DFT results

| crystal | symmetry | case | method | formation energy [eV] |
|---|---|---|---|---|
| Mg2GeSiN4 | Pc, #7 | Ge_N⁰ (site 2 of 4), 32-atom simulation cell, with respect to the elemental phases | PBE | 5.73 |